Computed values

| Crystal | Space group | Case | Theory | Remark | Result |
|---|---|---|---|---|---|
| Al<sub>3</sub>C<sub>4</sub>Si<sub>2</sub>Ti<sub>3</sub> | P-3m1 | neutral Al-on-Ti antisite (AlTi) (6-fold site), 48 atoms/cell | v2-sregTM | doubtful: the cells may differ in a second way, such as a distortion that only some of them made, so their differences needn't come from the stated change | N(E) within ~0.4 eV of E<sub>F</sub> 0.243 states/eV per atom |
| Mg<sub>8</sub>Pt<sub>6</sub>Sc | R-3 | - | DFT-PBEsol | - | N(E) within ~0.4 eV of E<sub>F</sub> 0.389 states/eV per atom; Voigt–Reuss–Hill shear modulus 40.12 GPa; Hill-averaged Young's modulus 105.6 GPa; C<sub>11</sub> 147.8 GPa; C<sub>12</sub> 73.08 GPa; C<sub>13</sub> 62.54 GPa |
| La4Ti3O12 | R-3 | Mo substituting for Ti (site 2 of 2), 1 in 6 | DFT-PBEsol | doubtful: differences from other cells or methods may come from unequal k-meshes, smearings or other settings | maximum spin magnetic moment on a single atom 0.882 Bohr magnetons |
| AuCoS<sub>2</sub> | P2/c | - | DFT-PBEsol | - | incompressibility 128 GPa |
| Hf<sub>10</sub>Sb<sub>4</sub>SnV | C2 | Bi substitutional on Sb (Bi<sub>Sb</sub>), 1 in every 8 substituted | r²SCAN+rVV10 | doubtful: it includes the strain energy of another functional's geometry | substitution energy 0.99 eV |
| Al<sub>6</sub>Cu<sub>2</sub>NiPt | Cm | Ir substitutional on Pt (IrPt), 1 in every 4 substituted | SCAN+rVV10 | - | N(E) within ~0.4 eV of E<sub>F</sub> 0.215 states/eV per atom |
| AlAsCa<sub>2</sub>Ge | P-1 | P substitutional on As (PAs), 1 in every 6 substituted | DFT (r2SCAN) | - | substitution energy 0.03 eV |
| As<sub>3</sub>Ga<sub>7</sub>NP<sub>3</sub> | Cm | - | DFT (r2SCAN) | - | unit-cell parameter a 6.651 Å; lattice parameter b 3.841 Å; cell length c 22.04 Å |
| CaGa<sub>2</sub>O<sub>6</sub>Sn | R-3 | - | DFT-PBEsol | - | V/N 12.9 Å3/atom |
| Ag<sub>7</sub>Au<sub>2</sub> | P-62m | Zn substitutional on Ag (ZnAg) (11-fold site), 1 in every 21 substituted | vdW-DF2 | - | N(E) within ~0.4 eV of E<sub>F</sub> 0.257 states/eV per atom |
| Ge<sub>3</sub>Te<sub>4</sub>(110) surface | C2/m | 11.4 Å thick film | DFT (r2SCAN) | - | surface energy γ 0.16 J m⁻² |
| Cd<sub>3</sub>MgS<sub>3</sub>Te | Cm | neutral S vacancy (VS) (site 4 of 6), 32-atom supercell, referenced to the pure elements | DFT-PBEsol | - | energy of formation 2.61 eV |
| chalcopyrite cadmium germanium arsenide | I-42d | Mg substitutional on Ge (MgGe), 1 in every 8 substituted | DFT-PBEsol | - | substitution energy 0.45 eV |
| Al<sub>8</sub>CuRh<sub>2</sub>(010) surface | C2/m | 20.4 Å thick film | PET-MAD-S 1.6 (machine-learned potential) | - | surface energy γ 1.16 J m⁻² |
| ordered In<sub>0.5</sub>Ga<sub>0.5</sub>P(11-20) surface | R-3m | 6.0 Å thick film | hybrid DFT (HSE06) | - | surface energy γ 0.80 J m⁻² |
| NbNiO<sub>4</sub> | I4<sub>1</sub>md | neutral Nb vacancy (VNb), 36-atom supercell, referenced to the pure elements | hybrid DFT (HSE06) | doubtful: it includes the strain energy of another functional's geometry | energy of formation 16.98 eV |